First-principles data

| Formula | Space group | System | Method | Remark | Substitution energy [eV] |
|---|---|---|---|---|---|
| rubidium tetracyanoborate (RbBC4N4) | I41/a, No. 88 | Ge at the B position (Ge_B), 1 in 4 | PET-OMat-S (machine-learned potential) | doubtful: the cell's symmetry or starting geometry may have kept it from a lower structure | 3.3 |
| Al2PAs | R3, No. 146 | Ge at the Al position (Ge_Al) (site 3 of 4), 1 in 16 | MS-B86bl | doubtful: it includes the strain energy of another functional's geometry | 1.4 |
| Mg2Cd4SeTe5 | Pmm2 | Li substituting for Mg (site 2 of 2), 1 in 4 | PET-OMat-S (machine-learned potential) | - | 0.7 |
| In4NPAs2 | Pm, No. 6 | Sb at the P position (Sb_P), 1 in 4 | MACE-MPA-0 (machine-learned potential) | - | 0.7 |
| Fe2MnSnN | P4/mmm, No. 123 | Cu at the Fe position (Cu_Fe), 1 in 12 | PET-OMat-S (machine-learned potential) | - | 0.7 |
| SrGa4O7 | C2/c, No. 15 | Hg at the Ga position (Hg_Ga) (site 1 of 2), 1 in 8 | r2SCAN | - | 6.0 |
| ScCuGa2 | P4/mmm | Lu substituting for Sc, 1 in 8 | PBEsol | - | 0.3 |
| ZrTi2Sn2S10 | P3m1, No. 156 | Br at the S position (Br_S) (site 6 of 10), 1 in 30 | MACE-MPA-0+D3(BJ) (machine-learned potential) | - | 0.0 |
| chalcopyrite cadmium tin arsenide | I-42d, No. 122 | Sb at the Sn position (Sb_Sn), 1 in 8 | MS-B86bl | doubtful | 0.9 |
| Pd5Al3 | Pbam, No. 55 | Cd at the Pd position (Cd_Pd) (next to 6 Al and 7 Pd), 1 in 20 | HSE06 | - | 2.0 |
| Zr6Bi2As | P31m, No. 157 | Hf at the Zr position (Hf_Zr) (11-fold site), 1 in 18 | PBEsol | - | 0.4 |
| Ti3Si | Cmcm, No. 63 | As at the Si position (As_Si), 1 in 8 | HSE06 | doubtful: the cells may differ in a second way, such as a distortion that only some of them made, so their differences needn't come from the stated change | -1.0 |
| Y3Ni6Al2 | Im-3m, No. 229 | La at the Y position (La_Y), 1 in 12 | PET-OMAD-S (machine-learned potential) | - | 0.6 |
| Zr3CN2 | P-6m2, No. 187 | F at the N position (F_N) (site 1 of 2), 1 in 12 | BEEF-vdW | doubtful: it includes the strain energy of another functional's geometry | -0.6 |
| CuAlSTe | I212121 | Ge substituting for Al, 1 in 8 | N12 | doubtful: it includes the strain energy of another functional's geometry | 1.7 |
| Ca3Cu8Ga3 | P-1, No. 2 | Sc at the Ca position (Sc_Ca) (15-fold site), 1 in 6 | HSE06 | - | -0.6 |
| Hf2Zr3C2N3 | R3m, No. 160 | P at the C position (P_C) (next to 3 Hf and 3 Zr), 1 in 8 | r2SCAN | - | 1.3 |
| SrTa4O11 | P6322 | Ag substituting for Ta (site 1 of 2), 1 in 8 | MACE-MPA-0+D3(BJ) (machine-learned potential) | - | 13.0 |
| L12 TiIr3 | Pm-3m | Ag substituting for Ir, 1 in 24 | BEEF-vdW | doubtful: it includes the strain energy of another functional's geometry | 1.7 |
| CuPbF6 | P-1, No. 2 | Al at the Cu position (Al_Cu), 1 in 4 | r²SCAN+rVV10 | - | -7.8 |
| Hf5FeSb2 | C2/c, No. 15 | Zn at the Fe position (Zn_Fe), 1 in 4 | PBEsol | - | 0.3 |
| In6AlP6As | P1, No. 1 | Se at the P position (Se_P) (site 4 of 6), 1 in 12 | HSE06 | doubtful | 0.6 |
| Sr2TaRuO6 | Fm-3m, No. 225 | Nb at the Ta position (Nb_Ta), 1 in 4 | r2SCAN | - | 0.4 |
| hexagonal GST-147 | - | Pt at the Sb position (Pt_Sb) (site 1 of 2), 1 in 16 | HSE06 | doubtful: it includes the strain energy of another functional's geometry | 0.3 |
| CaSn3S4 | Cmmm, No. 65 | Br at the S position (Br_S) (next to 2 Ca and 4 Sn), 1 in 16 | HSE06 | doubtful: it includes the strain energy of another functional's geometry | 0.6 |
| ilmenite-type calcium stannate | - | Lu at the Ca position (Lu_Ca), 1 in 8 | SevenNet-l3i5 (machine-learned potential) | - | -1.0 |
| Mg2Co2Ge | C2/m, No. 12 | Si at the Ge position (Si_Ge), 1 in 6 | PBEsol | - | -0.5 |
| PtCoO2 delafossite | - | Cu at the Pt position (Cu_Pt), 1 in 7 | HSE06 | doubtful: it includes the strain energy of another functional's geometry | 0.3 |
| ilmenite-type ZnSnO3 | R-3 | Co substituting for Zn, 1 in 8 | PBEsol | - | 1.9 |
| TiMo2VS8 | P3m1, No. 156 | Sc at the Mo position (Sc_Mo) (site 1 of 2), 1 in 6 | r2SCAN | doubtful: it includes the strain energy of another functional's geometry | -0.2 |
| LaCuO3 | Ama2, No. 40 | Ba at the La position (Ba_La), 1 in 6 | PBEsol | - | 4.2 |
| In3Ga2AlAs6 | P2 | Cd substituting for In (site 2 of 2), 1 in 6 | HSE06 | - | 1.2 |